formula, space group, system, theory, remark, DOS near EF (about ±0.2 eV) [states/eV per atom]
(110) tetragonal Ta4NbIr5 surface, P4/mmm, 8.1 Å film, r2SCAN, doubtful, 0.855